Computed values

Task: estimate the GGA-PBEsol result for orthorhombic InScYN3 (space group No. 44) (-0.8% biaxial strain in the (001) plane).
Answer: volume 12.5 Å³ per atom